Relaxed structures from a DFT study of interstitial O near the interface of amorphous HfO2 on amorphous InGaZnO4

They can include metastable forms and reference structures, such as a clean host or a free molecule. Learned potentials proposed many of the starting structures, and made any amorphous part.

A periodic cell (Ga20Hf40In20O160Zn20), relaxed in r2SCAN:
260
Lattice="11 0 0 0 11 0 0 0 26.3517" pbc="T T T"
O 6.025 8.362 0.107
In 1.807 9.315 0.202
O 5.248 0.056 0.435
O 4.927 4.329 0.58
Ga 0.871 4.372 0.714
O 3.455 8.121 0.737
In 9.396 2.172 0.84
Zn 5.173 2.147 0.931
O 10.425 5.649 0.981
O 0.261 8.004 1.061
O 7.613 9.734 1.549
O 7.255 5.578 1.685
Zn 7.061 7.617 1.65
In 4.834 9.568 1.788
In 9.718 9.638 1.838
O 0.769 10.321 1.79
In 1.884 1.063 1.89
O 1.956 5.487 1.875
Zn 7.194 0.597 1.993
O 0.878 2.951 2.025
O 3.664 2.118 2.23
O 6.645 2.484 2.248
Zn 5.921 4.31 2.378
Ga 8.993 5.54 2.354
Ga 0.591 6.751 2.384
O 8.893 7.525 2.369
O 9.244 0.834 2.557
In 3.515 6.786 2.638
O 9.228 3.662 2.658
Zn 2.944 3.81 2.8
O 5.391 7.781 2.82
O 3.184 10.39 2.834
O 1.791 7.846 3.259
O 4.483 4.946 3.447
O 5.842 10.895 3.379
Ga 1.513 9.671 3.598
Zn 4.19 0.906 3.73
O 10.488 5.917 3.669
Zn 7.957 2.598 3.761
In 0.124 3.853 3.821
O 10.388 9.4 3.928
O 1.217 0.661 4.074
O 2.04 4.1 4.537
In 9.215 7.678 4.542
In 10.168 0.49 4.575
O 7.767 6.032 4.564
In 5.902 7.235 4.781
Ga 6.853 10.436 4.817
O 3.716 6.888 4.903
O 7.366 8.722 4.979
O 8.164 0.738 5.207
O 10.27 2.654 5.239
O 6.789 3.235 5.168
O 3.722 1.73 5.408
In 3.703 4.822 5.527
O 2.07 9.487 5.453
Ga 7.295 4.827 5.878
In 2.005 0.652 6.101
Zn 5.397 2.168 6.114
Ga 3.021 8.063 6.109
O 5.977 0.109 6.317
O 5.67 5.662 6.286
O 9.958 7.565 6.502
O 10.957 10.795 6.488
O 4.786 8.49 6.696
Zn 0.424 8.851 6.782
Ga 10.649 3.089 6.982
Ga 7.738 1.02 7.067
O 0.094 4.806 7.443
O 8.347 4.926 7.406
O 1.869 7.455 7.386
Ga 4.888 10.164 7.467
O 1.006 1.95 7.642
O 3.332 4.524 7.555
Ga 9.771 6.13 7.595
Zn 5.559 6.982 7.735
O 3.151 10.739 7.714
O 6.446 2.238 7.753
O 9.189 2.201 7.772
Zn 1.78 5.631 8.066
O 8.451 10.626 8.056
In 10.393 0.415 8.439
O 7.204 7.292 8.686
O 0.604 9.555 8.834
In 7.796 3.483 8.93
O 5.747 10.411 9.05
Zn 2.028 2.279 9.195
Ga 4.214 4.539 9.262
O 4.518 6.452 9.258
O 10.258 6.702 9.337
In 7.567 9.215 9.255
Ga 2.388 10.012 9.258
Zn 5.512 1.396 9.454
O 3.934 2.688 9.564
O 6.104 4.489 10.011
O 3.644 8.907 10.004
O 2.409 5.396 10.1
Ga 10.902 8.356 10.076
O 2.163 0.472 10.304
O 7.185 1.974 10.303
O 10.104 0.936 10.413
Ga 3.156 7.144 10.537
O 9.038 3.977 10.584
In 6.337 6.606 10.554
O 9.277 9.059 10.605
Ga 9.642 5.703 10.779
O 1.337 2.76 10.97
O 1.395 7.904 11.076
O 6.497 8.78 11.094
Ga 4.923 9.842 11.104
O 5.066 0.67 11.313
In 8.324 0.653 11.371
Zn 0.653 0.598 11.568
In 3.399 1.841 11.59
Ga 1.711 4.421 11.636
O 8.188 6.439 11.618
Zn 6.771 3.335 11.716
O 0.012 5.229 11.907
O 4.545 6.748 11.874
O 3.492 3.92 12.154
In 9.888 3.228 12.436
In 8.578 8.444 12.548
O 0.287 9.942 12.573
O 4.231 9.41 12.783
O 7.945 2.165 12.902
Ga 4.468 5.232 12.883
Ga 1.056 8.315 12.966
O 8.089 10.499 13.035
O 6.192 4.53 13.139
O 10.776 1.541 13.196
O 2.649 1.001 13.333
O 10.387 7.479 13.366
O 2.014 6.682 13.452
Zn 5.518 8.25 13.49
O 1.163 3.907 13.589
Zn 7.773 5.787 13.705
O 7.216 7.615 13.841
O 9.392 4.594 13.98
Zn 10.269 10.707 13.96
Hf 0.223 5.717 14.132
Zn 3.276 10.303 14.157
Hf 1.424 2.111 14.457
Hf 7.434 0.964 14.629
O 4.264 5.512 14.714
O 1.846 8.841 14.748
O 5.664 2.253 15.045
Hf 2.987 7.118 15.276
O 4.704 8.206 15.323
Hf 5.68 4.23 15.381
O 8.979 10.88 15.405
O 0.675 0.308 15.531
O 8.436 2.35 15.732
O 7.351 5.197 15.668
O 6.092 10.819 15.71
O 2.88 2.62 15.822
O 1.65 5.634 15.84
O 0.091 2.794 15.92
O 10.202 6.011 15.914
O 3.355 10.716 16.061
Hf 9.194 4.261 16.193
Hf 4.515 1.261 16.491
Hf 10.015 1.157 16.59
Hf 1.299 9.716 16.714
Hf 5.827 9.037 16.775
O 7.509 8.052 16.929
O 2.396 7.833 17.145
O 10.8 8.249 17.14
O 5.379 4.268 17.315
Hf 1.763 3.353 17.456
Hf 0.601 6.399 17.462
O 10.881 4.332 17.648
O 10.458 10.589 17.845
O 5.081 7.389 17.904
O 5.828 1.441 18.008
O 8.309 4.623 17.959
Hf 6.752 6.106 18.138
Hf 9.037 8.747 18.142
O 3.457 2.272 18.235
O 9.331 1.995 18.306
O 2.247 10.233 18.349
O 5.096 9.897 18.538
O 1.018 1.943 18.596
O 2.106 5.133 18.559
O 7.95 10.397 18.574
Hf 3.536 8.471 19.017
Hf 5.207 3.202 19.108
O 8.114 7.171 19.191
Hf 9.823 3.813 19.313
O 10.595 6.091 19.34
Hf 9.631 0.44 19.643
Hf 2.527 0.832 19.641
Hf 6.29 0.24 19.737
O 5.861 5.267 19.695
O 1.656 7.748 19.705
O 9.977 8.827 19.99
O 6.845 2.486 20.087
O 4.533 1.269 20.337
Hf 1.397 5.747 20.399
O 0.464 0.15 20.601
O 8.635 4.803 20.56
O 4.248 7.558 20.647
O 2.958 9.923 20.633
O 4.115 3.846 20.718
O 0.435 4.007 20.72
O 9.649 2.22 20.771
O 8.09 0.14 20.937
Hf 9.266 6.729 20.925
Hf 0.769 9.096 21.072
O 2.233 1.982 21.331
O 5.942 9.921 21.439
Hf 4.688 5.694 21.551
Hf 7.516 3.51 21.683
O 0.19 6.977 21.79
Hf 0.351 2.219 21.866
O 7.849 7.814 21.855
O 2.566 5.877 22.035
Hf 4.09 2.342 22.24
O 6.516 5.189 22.294
Hf 4.129 9.284 22.272
Hf 7.816 9.768 22.417
O 2.089 8.625 22.621
O 10.078 9.489 22.559
O 6.157 2.31 22.718
O 4.004 0.278 22.849
O 8.977 5.686 22.883
O 5.046 7.449 23.092
O 8.65 2.915 23.239
O 4.242 4.251 23.157
O 0.588 0.79 23.428
O 0.31 3.372 23.524
Hf 1.569 6.893 23.5
Hf 7.261 6.682 23.574
O 8.561 0.104 23.948
O 3.092 2.201 24.172
O 7.339 8.654 24.156
Hf 10.407 10.379 24.343
O 6.183 0.03 24.381
Hf 9.608 4.403 24.361
Hf 7.249 1.847 24.469
O 3.919 9.358 24.547
O 0.109 5.975 24.631
Hf 4.203 0.449 24.868
O 3.015 6.264 24.855
O 0.638 8.59 24.872
Hf 1.111 2.067 24.991
O 5.824 5.911 24.959
Hf 3.98 4.123 25.121
Hf 4.572 7.55 25.185
O 5.329 2.348 25.3
O 8.509 6.232 25.297
O 8.069 3.515 25.59
Hf 7.259 9.95 25.788
O 10.744 0.808 25.897
Hf 10.173 7.269 25.867
O 9.307 9.225 25.903
O 10.65 3.378 25.971
O 2.183 3.675 25.96
O 2.41 0.419 26.085
Zn 6.88 4.909 26.244
O 7.834 0.961 26.34

A periodic cell (Ga40Hf80In40O321Zn40, charge -1, net moment 1 μB), relaxed in HSE06:
521
Lattice="11 11 0 -11 11 0 0 0 26.3517" pbc="T T T"
O -3.126 12.015 0.011
O -4.918 8.342 0.097
O 6.039 8.458 0.121
O 7.865 12.055 0.058
In -9.241 9.361 0.18
In 1.691 9.355 0.231
O 4.365 16.708 0.428
O 4.183 5.953 0.493
O -5.705 11.017 0.453
O 5.161 11.127 0.479
O -5.784 15.121 0.587
Ga 0.908 4.338 0.724
O -7.561 8.283 0.659
O 3.406 8.347 0.681
Ga 0.829 15.337 0.712
In -1.474 2.164 0.873
O -0.571 5.637 0.929
Zn -5.771 13.046 0.924
In -1.478 13.087 0.874
O -0.612 16.634 0.92
Zn 5.23 13.053 1.009
O 0.19 8.006 1.115
O 0.245 18.98 1.081
O 7.685 9.785 1.517
Zn -4.003 7.516 1.632
Zn 7.038 7.634 1.646
O -3.351 9.743 1.553
O -3.8 5.432 1.702
O -3.728 16.588 1.709
In -6.169 9.566 1.816
In 4.806 9.603 1.806
O -10.232 10.299 1.823
In -1.3 9.58 1.877
O 0.738 10.327 1.851
In -9.096 12.037 1.908
In 1.889 12.057 1.916
In -1.256 20.563 1.862
O 0.815 2.859 1.998
O 1.852 5.383 2.006
Zn -3.766 11.577 2.035
O 0.759 13.848 1.98
O 1.85 16.364 1.959
Zn 7.273 11.602 2.055
O -7.331 13.111 2.218
O 3.649 13.17 2.212
In 3.633 17.616 2.172
Ga -1.992 5.507 2.253
O -2.192 7.446 2.343
Ga -1.973 16.554 2.311
In 3.579 6.697 2.401
Ga 0.603 6.756 2.427
O -4.392 13.406 2.376
O 6.622 13.437 2.365
Ga 0.657 17.769 2.433
O -2.137 18.533 2.381
Zn -4.988 15.269 2.456
O -1.739 3.664 2.63
O -1.745 11.84 2.614
O 9.261 11.885 2.648
O -1.77 14.682 2.653
O -5.653 7.75 2.78
O 5.368 7.811 2.802
O -7.795 10.424 2.834
Zn 2.983 3.767 2.872
O 3.183 10.455 2.851
Zn 2.946 14.809 2.883
Zn 6.188 15.228 2.901
O 1.986 18.813 3.121
O 1.899 7.842 3.151
O -5.146 10.832 3.409
O 5.859 10.87 3.387
O 4.512 4.914 3.461
O 4.507 15.908 3.47
Ga -9.385 9.604 3.571
Ga 1.566 9.645 3.58
O -0.5 16.931 3.648
O -0.535 5.918 3.658
Zn -6.754 11.922 3.719
Zn 4.227 11.94 3.718
In 0.145 3.857 3.787
Zn 8.161 13.468 3.826
Zn -2.979 13.568 3.789
In 0.105 14.837 3.79
O -0.675 9.321 3.936
O -0.612 20.328 3.935
O -9.764 11.614 4.097
O 1.205 11.632 4.103
O -3.333 5.989 4.542
In -1.876 7.612 4.524
In -1.826 18.644 4.549
O 2.035 4.016 4.58
In -0.83 11.424 4.588
In 10.213 11.401 4.591
O 1.998 15.017 4.579
O -3.259 17.017 4.584
In -5.209 7.174 4.739
In 5.864 7.189 4.732
Ga 6.851 10.399 4.832
O 3.71 6.869 4.884
Ga -4.156 10.37 4.853
O -3.718 8.636 4.987
O 7.325 8.679 4.979
O 6.797 14.27 5.043
O 3.688 17.844 4.971
O -0.762 2.651 5.188
O -2.822 11.642 5.247
O 8.192 11.678 5.233
O -0.753 13.639 5.213
O -4.153 14.204 5.208
O -8.938 9.43 5.438
O 2.056 9.451 5.427
O -7.245 12.674 5.423
O 3.747 12.702 5.414
In 3.676 4.854 5.518
In 3.629 15.845 5.545
Ga -3.734 4.816 5.898
Ga -3.719 15.819 5.899
Ga -7.989 8.031 6.144
Ga 3.014 8.036 6.083
In -8.97 11.61 6.087
In 2.009 11.628 6.087
Zn -5.569 13.143 6.112
Zn 5.446 13.162 6.064
O -5.358 5.608 6.312
O -5.013 11.07 6.346
O 5.988 11.092 6.319
O -5.344 16.651 6.279
O -1.077 7.507 6.468
O -0.042 10.754 6.494
O -1.061 18.519 6.496
O -0.033 21.756 6.501
O -6.245 8.478 6.74
O 4.754 8.485 6.699
Zn 0.396 8.802 6.744
Zn 0.407 19.809 6.776
Ga -0.349 3.049 6.939
Ga -0.357 14.052 6.956
Ga -3.261 11.978 7.083
Ga 7.748 11.977 7.082
O 1.84 7.418 7.335
O 0.083 4.763 7.425
O -2.663 4.895 7.403
O 0.07 15.767 7.444
O -2.679 15.913 7.435
O 1.835 18.438 7.406
O 3.332 4.524 7.54
Ga -6.122 10.146 7.489
Ga 4.875 10.154 7.454
O 1.008 1.922 7.604
Ga -1.227 6.089 7.579
O 1.003 12.92 7.613
O 3.293 15.511 7.566
Ga -1.24 17.095 7.599
Zn -5.449 6.962 7.728
Zn 5.543 6.98 7.721
O -7.866 10.706 7.714
O 3.135 10.717 7.695
O 6.483 13.242 7.709
O -1.796 2.172 7.762
O -4.542 13.2 7.772
O -1.807 13.172 7.772
Zn 1.768 5.607 8.05
O -2.553 10.601 8.093
O 8.455 10.6 8.078
Zn 1.746 16.614 8.09
In -0.61 11.378 8.427
In 10.394 11.388 8.434
O -3.823 7.288 8.702
O 7.169 7.305 8.694
O 0.6 9.52 8.828
O 0.588 20.535 8.846
In -3.194 3.455 8.927
In -3.203 14.45 8.934
O 5.74 10.411 9.026
O -5.264 10.393 9.068
Zn 2.028 2.258 9.167
Ga 4.209 4.537 9.247
Ga 2.374 9.999 9.245
Zn 2.037 13.259 9.164
O 4.504 6.443 9.252
O -0.759 6.661 9.327
In -3.446 9.195 9.274
In 7.546 9.209 9.27
Ga -8.632 9.993 9.262
Ga 4.205 15.534 9.252
O 4.506 17.433 9.264
O -0.763 17.667 9.344
Zn 5.508 12.386 9.449
Zn -5.491 12.388 9.466
O -7.074 13.693 9.556
O 3.941 13.686 9.552
O -7.38 8.899 10.022
O 3.622 8.904 10.012
O -4.9 15.488 9.995
O 6.109 15.481 9.997
O 2.396 5.392 10.091
Ga -0.104 8.318 10.057
O 2.394 16.394 10.113
Ga -0.114 19.326 10.069
O -8.854 11.466 10.285
O 2.157 11.465 10.277
O -3.821 12.966 10.32
O 7.179 12.958 10.292
O -0.9 11.896 10.391
O 10.09 11.902 10.396
In 6.317 6.604 10.542
Ga 3.148 7.131 10.534
Ga 3.147 18.131 10.545
O -1.993 3.958 10.611
In -4.682 6.598 10.551
O -1.725 9.007 10.597
O -2 14.959 10.62
O -1.738 20.019 10.6
Ga -1.386 5.686 10.78
Ga -1.388 16.684 10.791
O 1.344 2.754 10.946
O 1.36 13.749 10.946
O 1.382 7.886 11.066
O -4.518 8.77 11.096
O 6.471 8.78 11.084
Ga -6.087 9.839 11.101
Ga 4.9 9.835 11.111
O 1.377 18.894 11.073
O -5.979 11.669 11.303
O 5.03 11.661 11.295
In -2.655 11.683 11.381
In 8.334 11.683 11.384
Ga 1.693 4.413 11.617
O -2.835 6.427 11.61
Zn -10.359 11.603 11.558
Zn 0.652 11.608 11.552
In -7.627 12.849 11.572
In 3.384 12.844 11.57
Ga 1.698 15.405 11.632
O -2.84 17.433 11.611
Zn -4.22 14.361 11.709
Zn 6.782 14.363 11.698
O -0.007 5.216 11.898
O -6.465 6.731 11.87
O 4.533 6.731 11.86
O -0.008 16.206 11.903
O 3.465 3.92 12.162
O 3.479 14.914 12.158
In -1.13 3.249 12.477
In -2.426 8.443 12.532
In -1.135 14.245 12.48
In -2.424 19.45 12.537
O 0.299 9.952 12.568
O 0.279 20.947 12.572
O -6.759 9.423 12.789
O 4.233 9.416 12.796
Ga 4.448 5.229 12.884
O -3.058 13.172 12.91
O 7.936 13.178 12.901
Ga 4.454 16.224 12.888
Ga 1.043 8.319 12.952
O -2.899 10.505 13.012
O 8.085 10.51 13.019
Ga 1.038 19.32 12.957
O -4.831 15.532 13.144
O 6.174 15.529 13.148
O -0.231 1.56 13.185
O -0.223 12.563 13.184
O -0.622 7.486 13.349
O -8.368 12.02 13.319
O 2.642 12.023 13.319
O -0.625 18.48 13.348
O 1.999 6.7 13.45
Zn -5.474 8.273 13.507
Zn 5.527 8.278 13.517
O 1.998 17.699 13.45
O 1.138 3.914 13.587
O 1.154 14.914 13.589
Zn -3.254 5.797 13.715
Zn -3.254 16.8 13.709
O -3.774 7.634 13.829
O 7.227 7.639 13.83
Zn -0.724 10.723 13.949
O -1.619 4.615 13.987
Zn 10.278 10.725 13.964
O -1.616 15.614 13.987
Hf 0.217 5.73 14.128
Zn -7.738 10.323 14.145
Zn 3.257 10.325 14.15
Hf 0.22 16.727 14.127
Hf 1.419 2.121 14.46
Hf 1.428 13.12 14.463
Hf -3.572 11.977 14.634
Hf 7.427 11.976 14.639
O 4.252 5.527 14.711
O 1.84 8.856 14.742
O 4.25 16.521 14.713
O 1.839 19.855 14.74
O -5.342 13.27 15.073
O 5.657 13.263 15.079
Hf 2.977 7.145 15.269
O -6.295 8.21 15.33
O 4.707 8.211 15.338
Hf 2.978 18.141 15.269
O -2.029 10.898 15.388
O 8.972 10.902 15.397
Hf -5.34 15.247 15.401
Hf 5.659 15.24 15.402
O -10.335 11.319 15.522
O 0.669 11.318 15.514
O -3.666 5.195 15.667
O -4.916 10.833 15.709
O 6.092 10.835 15.726
O -2.56 13.363 15.722
O 8.438 13.363 15.73
O -3.659 16.191 15.652
O 1.635 5.67 15.822
O -8.131 13.627 15.829
O 2.874 13.623 15.839
O 1.639 16.664 15.824
O 0.093 2.797 15.926
O -0.806 6.016 15.909
O 0.1 13.796 15.928
O -0.803 17.017 15.907
O -7.656 10.737 16.054
O 3.349 10.742 16.055
Hf -1.823 4.278 16.197
Hf -1.823 15.278 16.193
Hf -6.487 12.27 16.51
Hf 4.517 12.269 16.525
Hf -0.991 1.167 16.591
Hf -0.992 12.165 16.576
Hf -9.696 9.728 16.716
Hf 1.302 9.733 16.716
Hf -5.174 9.047 16.783
Hf 5.83 9.046 16.791
O -3.497 8.065 16.928
O 7.509 8.066 16.938
O 2.394 7.858 17.137
O -0.201 8.259 17.132
O 2.391 18.851 17.134
O -0.202 19.26 17.135
O -5.615 15.295 17.337
O 5.373 15.279 17.334
Hf 0.588 6.407 17.448
Hf 0.59 17.41 17.445
Hf 1.748 3.35 17.465
Hf 1.753 14.352 17.472
O -0.135 4.335 17.648
O -0.128 15.34 17.647
O -0.531 10.601 17.816
O 10.459 10.598 17.826
O -5.914 7.412 17.917
O 5.089 7.411 17.925
O -2.705 4.626 17.96
O -5.176 12.46 18.019
O 5.832 12.47 18.042
O -2.699 15.636 17.954
Hf -1.967 8.756 18.133
Hf -1.965 19.762 18.143
Hf -4.269 6.109 18.164
O -7.543 13.292 18.24
Hf -4.268 17.111 18.182
O -1.674 1.985 18.312
O 2.248 10.26 18.348
O -1.669 12.987 18.291
O 3.457 13.286 18.254
O -8.752 10.243 18.351
O 2.086 5.146 18.541
O -5.904 9.918 18.528
O 5.089 9.922 18.528
O 2.089 16.146 18.55
O 1.023 1.945 18.601
O -3.046 10.406 18.558
O 7.947 10.405 18.576
O 1.023 12.969 18.633
Hf -7.458 8.499 19.036
Hf 3.527 8.497 19.025
Hf -5.802 14.207 19.142
O -2.888 7.184 19.19
Hf 5.195 14.214 19.154
O -2.889 18.194 19.207
Hf -1.19 3.793 19.312
O -0.425 6.117 19.32
Hf -1.184 14.79 19.303
O -0.42 17.129 19.321
Hf -1.351 11.42 19.635
O -5.174 5.282 19.698
O 1.652 7.763 19.688
Hf -4.702 11.255 19.748
Hf 9.648 11.421 19.651
Hf -8.451 11.838 19.659
Hf 2.536 11.841 19.677
O -5.156 16.278 19.72
O 1.659 18.771 19.691
Hf 6.291 11.255 19.754
O -1.026 8.917 19.963
O -1.03 19.938 19.978
O -4.153 13.502 20.098
O 6.815 13.498 20.167
O -6.457 12.282 20.338
Hf 1.371 5.765 20.374
O 4.531 12.281 20.365
Hf 1.367 16.767 20.375
O -2.366 15.79 20.544
O -2.378 4.783 20.555
O -8.021 9.932 20.626
O 2.98 9.924 20.613
O -10.504 11.167 20.601
O 0.497 11.165 20.601
O 0.42 4.023 20.696
O -6.752 7.585 20.668
O 4.239 7.581 20.663
O -1.31 13.199 20.734
O 0.411 15.031 20.72
O -1.32 2.207 20.769
O -6.85 14.841 20.784
O 4.147 14.84 20.79
Hf -1.754 6.706 20.915
O -2.901 11.154 20.92
O 8.088 11.173 20.931
Hf -1.754 17.704 20.92
Hf 0.792 20.123 21.035
Hf 0.764 9.117 21.052
O -8.748 12.998 21.329
O -5.03 9.919 21.435
O 5.965 9.929 21.438
O 2.243 13.002 21.37
Hf 4.653 5.708 21.617
Hf 4.654 16.726 21.601
Hf -3.504 3.547 21.736
O 0.162 7.003 21.746
Hf -3.507 14.54 21.7
O 0.156 18.029 21.744
O -3.117 7.834 21.846
Hf 0.373 2.232 21.862
Hf 0.354 13.232 21.869
O -3.126 18.827 21.864
O 2.536 5.891 21.996
O 2.528 16.93 21.989
Hf 4.162 9.235 22.247
O -4.504 5.212 22.277
Hf -6.837 9.263 22.304
Hf -6.91 13.348 22.306
Hf 4.093 13.342 22.315
O -4.503 16.206 22.307
Hf -3.163 9.784 22.411
Hf 7.879 9.779 22.396
O -0.898 9.522 22.549
O 2.076 8.662 22.593
O 2.069 19.687 22.605
O -0.962 20.54 22.569
O -4.835 13.339 22.735
O 4.013 11.239 22.838
O -6.924 11.254 22.839
O -2.045 5.665 22.87
O 6.12 13.426 22.872
O -2.062 16.68 22.868
O -5.905 7.424 23.103
O 5.072 7.406 23.086
O -2.314 13.901 23.185
O 4.131 15.298 23.212
O -2.365 2.932 23.283
O 4.206 4.252 23.25
O 0.52 0.821 23.43
O 0.614 11.814 23.442
O 0.335 3.395 23.509
Hf 1.533 6.941 23.455
O 0.352 14.382 23.525
Hf 1.513 17.961 23.454
Hf -3.741 6.713 23.564
Hf -3.786 17.734 23.556
O -2.424 11.134 23.941
O 8.481 11.097 24.021
O -3.615 8.687 24.143
O 7.223 8.762 24.116
O -7.976 13.066 24.116
Hf -0.597 10.405 24.339
O 3.22 13.125 24.285
Hf -1.383 15.394 24.315
Hf -1.334 4.427 24.363
Hf 10.368 10.411 24.366
O -4.788 11.05 24.41
O -7.023 9.322 24.528
O 3.933 9.3 24.491
Hf -3.757 12.875 24.48
O 0.096 6.019 24.607
O 6.097 11.316 24.578
Hf 7.247 13.026 24.599
O 0.071 17.009 24.589
O 2.976 6.335 24.693
O 2.95 17.358 24.694
O -5.118 5.846 24.874
O 5.836 5.898 24.938
O 0.623 8.615 24.884
Hf 4.102 11.272 24.867
Hf -6.788 11.411 24.862
O 0.609 19.629 24.875
Hf 1.168 2.067 24.976
Hf 1.166 13.077 24.994
Hf 4.038 4.386 25.24
Hf 3.975 15.381 25.177
O -2.491 6.285 25.288
Hf -6.425 7.467 25.292
Hf 4.559 7.504 25.319
O -5.71 13.317 25.287
O -2.529 17.329 25.272
O -2.932 14.577 25.481
O -2.771 3.586 25.652
O 5.536 14.065 25.712
Hf -3.728 9.96 25.801
Hf 7.279 10.038 25.776
O -0.225 0.793 25.917
O -0.263 3.368 25.95
Hf -0.843 7.283 25.864
O -1.675 9.254 25.905
O -0.207 11.803 25.901
O -0.354 14.35 25.94
Hf -0.838 18.27 25.858
O -1.71 20.223 25.879
O 2.272 3.702 25.978
O 2.201 14.714 25.972
O -8.578 11.419 26.117
O 2.367 11.406 26.122
Zn -4.123 4.883 26.235
Zn -4 15.989 26.235
